Calculated properties

Crystal  Space group  Functional  Remark  Lowest ω_opt(Γ) (< 0 if imaginary) [cm^-1]
NiAu₂Zn₃  P4/mmm  SevenNet-0 (machine-learned potential)  doubtful: it relaxed to a cell whose proportions differ from the given one's by over 8%  27.03